bare Mo(110), reaction TaCl5 → TaCl4* + Cl* at a full inhibitor layer of (dimethylamino)trimethylsilane (bound by SiMe3(NMe2) → SiC5H14N* + ½ H2; 2.0 per nm²), less one molecule per cell,, 1.54 nm² cell, gas at 10 Pa | transition-state theory on rev-vdW-DF2//r2SCAN+rVV10 (remark: not checked against measurements; with estimated vibrations) | decadic logarithm of the rate coefficient in s⁻¹ for reaction out of the adsorbed state at 400 °C: 12.7
amorphous Al2O3 with 7.2 OH per nm², reaction Mo(MeCp)(CO)2(NO) → Mo(MeCp)(CO)(NO)* + CO (Mo(MeCp)(CO)2(NO) = dicarbonyl(methylcyclopentadienyl)(nitrosyl)molybdenum) at a full inhibitor layer of acetic acid (bound by AcOH + OH* → C2H3O2* + H2O; 5.4 per nm²), less one molecule per cell,, 1.11 nm² cell, gas at 10 Pa | transition-state theory on optB88-vdW//r2SCAN+rVV10 (remark: not checked against measurements; one patch of a glass that a learned potential made; the reference layer relaxed to a lower form; the slab has a lower form; with estimated vibrations) | decadic logarithm of the rate coefficient in s⁻¹ for reaction out of the adsorbed state at 250 °C: -17.9
a-SiO<sub>2</sub> slab with 4.1 surface OH per nm², reaction [C6H5N]H* + MoO2Cl2 → [C6H5N]MoO2Cl* + HCl at a full inhibitor layer of aniline (bound by aniline + OH* → C6H6N* + H2O; 3.4 per nm²), 1.45 nm² periodic slab, gas held at 10 Pa | transition-state theory on optB88-vdW//r2SCAN+rVV10 (remark: not checked against measurements; one patch of a glass that a learned potential made; the slab has a lower form; with estimated vibrations) | decadic logarithm of the rate coefficient in s⁻¹ for reaction out of the adsorbed state at 400 °C: -0.4
Si(100)-(2×1), with one H on each dimer atom, reaction Si-H* + HfCp(OMe)3 → Si-Hf(C5H5)(OMe)2* + MeOH (HfCp(OMe)3 = (cyclopentadienyl)trimethoxohafnium), 1.18 nm² cell, gas at 10 Pa | transition-state theory on optB88-vdW//r2SCAN+rVV10 (remark: r2SCAN+rVV10 missed its lab check on sticking probabilities; with estimated vibrations) | decadic logarithm of the rate coefficient in s⁻¹ for reaction out of the adsorbed state at 250 °C: -0.4
a-HfO<sub>2</sub> slab with 6.7 surface OH per nm², reaction O-H* + HfCp2Cl2 → O-Hf(C5H5)2Cl* + HCl (HfCp2Cl2 = dichlorobis(cyclopentadienyl)hafnium) at a full inhibitor layer of acetylacetone (enol) (bound by Hacac + OH* → C5H7O2* + H2O; 3.3 per nm²), 1.19 nm² periodic slab, gas held at 10 Pa | transition-state theory on HSE06-D3(BJ)//r2SCAN+rVV10 (remark: not checked against measurements; from a constrained structure, not a true saddle; one patch of a glass that a learned potential made; with estimated vibrations) | decadic logarithm of the rate coefficient in s⁻¹ for reaction out of the adsorbed state at 250 °C: -21.2
bare W(110) surface, reaction Hf(MeCp)2Me(OMe) → Hf(MeCp)2(OMe)* + Me* (Hf(MeCp)2Me(OMe) = methoxo(methyl)bis(methylcyclopentadienyl)hafnium) at a full inhibitor layer of butanal (bound by butanal → C4H7O* + ½ H2; 4.0 per nm²), less one molecule per cell,, 1.48 nm² periodic slab, gas held at 10 Pa | transition-state theory on optB88-vdW//r2SCAN+rVV10 (remark: not checked against measurements; from a constrained structure, not a true saddle; the inhibitors move aside, over an unknown barrier; with estimated vibrations) | decadic logarithm of the rate coefficient in s⁻¹ for reaction out of the adsorbed state at 250 °C: -20.6
hydroxylated m-ZrO<sub>2</sub>(-111) surface (4.5 bridging OH/nm²), reaction [C2H3O2]* + MoCl5 → Cl* + [C2H3O2]MoCl4* at a full inhibitor layer of acetic acid (bound by AcOH + OH* → C2H3O2* + H2O; 4.5 per nm²), less one molecule per cell,, 1.33 nm² periodic slab, gas held at 10 Pa | transition-state theory on HSE06-D3(BJ)//r2SCAN+rVV10 (remark: not checked against measurements; from a constrained structure, not a true saddle; the true top may be higher; with estimated vibrations) | decadic logarithm of the rate coefficient in s⁻¹ for reaction out of the adsorbed state at 400 °C: 12.4
AlN(0001), with NH2 on three in four of the top Al atoms and NH3 on the rest, carrying the product of Ru(tmm)(CO)3 → Ru(tmm)(CO)2* + CO, reaction Ru(tmm)(CO)2* + H2 → RuH(CO)2(tmm·H)* (and then RuC6H8O2 leaves to the gas), 1.00 nm² periodic slab, gas held at 10 Pa | transition-state theory on optB88-vdW//r2SCAN+rVV10 (remark: not checked against measurements; the polar slab has an unscreened field; the precursor's own reaction is doubtful; the saddle may be that of another motion) | decadic logarithm of the rate coefficient in s⁻¹ for reaction out of the adsorbed state at 250 °C: 3.5
β-Si<sub>3</sub>N<sub>4</sub>(0001) with 6.0 Si-H/nm² and 6.0 NH/nm², reaction RuO4 → RuO4(H)* (in which the surface's Si-H bond parts, with what it took from the surface in brackets), 1.50 nm² periodic slab, gas held at 10 Pa | transition-state theory on rev-vdW-DF2//r2SCAN+rVV10 (remark: this method missed its lab check on sticking probabilities; an electron probably moves on adsorption; the path was followed in a higher electronic state; with estimated vibrations) | decadic logarithm of the rate coefficient in s⁻¹ for reaction out of the adsorbed state at 250 °C: 9.2
bare Ru(0001), reaction [C2H2N3]H* + Ru(EtCp)2 → [C2H2N3]Ru(EtCp)* + EtCpH (Ru(EtCp)2 = bis(ethylcyclopentadienyl)ruthenium) at a full inhibitor layer of 1,2,4-triazole (bound by triazole → C2H3N3*; 3.8 per nm²), 1.57 nm² cell, gas at 10 Pa | transition-state theory on optB88-vdW//r2SCAN+rVV10 (remark: not checked against measurements; with estimated vibrations) | decadic logarithm of the rate coefficient in s⁻¹ for reaction out of the adsorbed state at 250 °C: -6.9
hydroxyl-covered hexagonal La<sub>2</sub>O<sub>3</sub>(0001) (OH coverage 10.0 nm⁻²), reaction SiMe3(NMe2) → SiMe3* + NMe2* (with further changes of bonds; SiMe3(NMe2) = (dimethylamino)trimethylsilane), 1.20 nm² periodic slab, gas held at 10 Pa | transition-state theory on rev-vdW-DF2//r2SCAN+rVV10 (remark: this method missed its lab check on sticking probabilities; the slab has a lower form; the surface has many forms, and lower ones may exist; with estimated vibrations) | decadic logarithm of the rate coefficient in s⁻¹ for reaction out of the adsorbed state at 250 °C: -0.1
W native oxide, modeled as a-WO<sub>3</sub> with 4.1 OH/nm², reaction [C2H5O]* + MoO2Cl2 → Cl* + [C2H5O]MoO2Cl at a full inhibitor layer of ethanol (bound by EtOH + OH* → C2H5O* + H2O; 3.4 per nm²), less one molecule per cell,, 1.46 nm² periodic slab, gas held at 10 Pa | transition-state theory on HSE06-D3(BJ)//r2SCAN+rVV10 (remark: not checked against measurements; from a constrained structure, not a true saddle; one patch of a glass that a learned potential made; the true top may be higher; with estimated vibrations) | decadic logarithm of the rate coefficient in s⁻¹ for reaction out of the adsorbed state at 400 °C: 4.7